Simulation summary

| Compound | Symmetry | System | Theory | Result |
|---|---|---|---|---|
| Ca<sub>2</sub>Ga<sub>1.286</sub>Al<sub>0.714</sub>O<sub>5</sub> | Ima2 | random solid solution | r²SCAN | mean nearest neighbour distances (Ga–O) 1.94 Å; mean nearest neighbour distances (Al–O) 1.87 Å |
| (Gd<sub>x</sub>Y<sub>1−x</sub>)<sub>2</sub>WO<sub>6</sub> (x = 0.625) | P2<sub>1</sub>2<sub>1</sub>2<sub>1</sub> | random solid solution | r²SCAN | mean nearest neighbour distances (Gd–O) 2.37 Å; mean nearest neighbour distances (Y–O) 2.34 Å |
| V<sub>x</sub>Hf<sub>1−x</sub>B<sub>2</sub> (x = 0.5) | P6/mmm | random solid solution | r²SCAN | mean nearest neighbour distances (V–B) 2.39 Å; mean nearest neighbour distances (Hf–B) 2.44 Å |
| Ba<sub>3</sub>Ta<sub>1.25</sub>Nb<sub>3.75</sub>O<sub>15</sub> | P4/mbm | random solid solution | r²SCAN | mean nearest neighbour distances (Ta–O) 1.99 Å; mean nearest neighbour distances (Nb–O) 2.00 Å |
| Ta<sub>2</sub>V<sub>0.25</sub>Cr<sub>0.75</sub>O<sub>6</sub> | P4<sub>2</sub>/mnm | random solid solution | r2SCAN+U | mean nearest neighbour distances (V–O) 2.13 Å; mean nearest neighbour distances (Cr–O) 2.13 Å |
| Cu<sub>1−x</sub>Au<sub>x</sub> (x = 0.254) | Fm-3m | random solid solution | r²SCAN | mean nearest neighbour distances (Cu–Cu) 2.62 Å; mean nearest neighbour distances (Cu–Au) 2.68 Å; mean nearest neighbour distances (Au–Au) 2.80 Å |
| Ni<sub>1−x</sub>Pd<sub>x</sub> (x = 0.746) | Fm-3m | random solid solution | r²SCAN | mean nearest neighbour distances (Ni–Ni) 2.69 Å; mean nearest neighbour distances (Ni–Pd) 2.68 Å; mean nearest neighbour distances (Pd–Pd) 2.74 Å |
| Hg0.486Zn0.514Se | F-43m | random alloy | r2SCAN+rVV10 | mean nearest neighbour distances (Hg–Se) 2.65 Å; mean nearest neighbour distances (Zn–Se) 2.46 Å |